Simulation summary

DFT-r2SCAN run on intermetallic Zn₁₂In (I4/mmm) finished: ratio of absorption cross-section to particle volume for a small sphere suspended in water at wavelengths of 400 to 700 nm = 4.6 μm²/μm³, ratio of absorption cross-section to particle volume for a small sphere suspended in water at wavelengths of 700 to 1350 nm = 1.1 μm²/μm³
DFT-r2SCAN run on potassium osmium fluoride (K₂OsF₆) (P3̄m1) finished: shortest Os–F distance = 1.95 Å, shortest K–F distance = 2.76 Å
DFT-r2SCAN run on intermetallic Mg₄RhAu₂ (R3̄m) finished: imaginary part of the interband dielectric function at 3 eV = 9.3, imaginary part of the interband dielectric function at 5 eV = 4.2
DFT-r2SCAN run on Nb12Al3Sb (Pmmm) finished: niobium 4d density of states at the Fermi energy per eV per niobium atom = 1.43, aluminum 3p density of states at the Fermi energy per eV per aluminum atom = 0.43, antimony 5s density of states at the Fermi energy per eV per antimony atom = 0.031, antimony 5p density of states at the Fermi energy per eV per antimony atom = 0.20
DFT-r2SCAN run on Pd12AgSn3 (P4/mmm) finished: average interband dielectric loss factor ε″ over the 800–2500 nm band = 51
r2SCAN+U+rVV10 run on Cs₅RbZnCoO₅ (Cm) finished: Nv at room temperature = 1.1e+21 cm⁻³, separation of the two highest valence bands in the VBM spin channel = 0.42 eV, separation of the valence-band edges of the two spin channels = 0.21 eV
r2SCAN+U run on monazite-type CeAsO₄ finished: occupation n_5d per Ce atom = 1.0, cerium 5d band centre (filled states only, valence band top at zero) = -5.21 eV, occupation n_4f per Ce atom = 1.2, cerium 4f band centre (filled states only, valence band top at zero) = -0.26 eV, occupation n_4s per As atom = 0.5, arsenic 4s band centre (filled states only, valence band top at zero) = -10.26 eV
DFT-r2SCAN run on intermetallic Y₂Zn (Pnma) finished: L* = 78, CIE 1976 a* coordinate = 0.00, color parameter b* = 5, metric chroma C*ab = 5
DFT-r2SCAN run on Y3RuAl3 (C2/m) finished: electric field gradient Vzz at Ru = -8.87 ×10²¹ V/m², electric field gradient asymmetry η at the ruthenium nucleus = 0.54, magnitude of CQ(Ru) = 98.6 MHz, highest Ru NQR frequency = 28.2 MHz
r2SCAN+U+rVV10 run on CoBr3 (C2/m) finished: formation enthalpy = -0.36 eV per atom
DFT-r2SCAN run on NiZn6 (Cmcm) finished: ε1 at 633 nm = -6.7, imaginary relative permittivity (2nk) at 633 nm = 25
DFT-HSE06 run on barium copper gold antimonide (Ba₂CuAuSb₂) (P6̄m2) finished: computed E_gap = 0.15 eV